{"formula": "Mg3Au2Zn", "sg": "P-3m1", "xc": "r2SCAN", "hyperbolic bandwidth [eV]": 0.00, "chroma": 0.5, "L*": 95, "CIE a*": 0.00, "CIELAB yellow-blue coordinate b*": 0.0, "smallest principal plasma frequency ħω_p [eV]": 7.45}
{"formula": "ZnGaSnSb3", "sg": "Imm2", "xc": "r²SCAN+rVV10", "hyperbolic bandwidth [eV]": 0.00, "chroma": 5, "L*": 70, "CIE a*": 1, "CIELAB yellow-blue coordinate b*": -4, "solar absorptance α_s (flat surface) [%]": 57}